{"formula": "FeSi-type RuSi", "sg": "P213", "case": "interstitial Au", "xc": "DD-RSH-CAM", "remark": "an unsure finite-size correction; a lower state may be missing; spin-orbit coupling matters here, and is left out; less sure for a partly filled d or f shell; a charge may not be stable; this method missed its lab check", "(0/+) thermodynamic transition level above the valence band edge [eV]": 0.09, "donor ionization energy (0/+) [eV]": 0.38, "acceptor ionization energy (-/0) [eV]": 0.25, "(-/0) thermodynamic transition level below the conduction band edge [eV]": 0.22}
{"formula": "cubic indium oxide", "case": "C-Ga pair (C_O–Ga_In), charge +3, spin 1/2, on the In site with 6 O at a mean 2.19 Å, about C1 symmetry, nucleus: In with 5 O at 2.08 to 2.19 Å, 4.11 Å from the atom with the most spin", "xc": "PBEsol on HSE06 geometries", "remark": "probably depends on the cell's size; the isotropic part lacks core polarization", "¹¹⁵In isotropic hyperfine constant [MHz]": 399, "anisotropic ¹¹⁵In hyperfine interaction constant b (A∥ = a + 2b) [MHz]": 4.53}